DFT results

AgZn2AlSe2S2 [Fmm2]
functional: optB86b-vdW
energy of mixing from AgZn2AlSe4 and AgZn2AlS4 in the I-42m structure: 7.845 meV/atom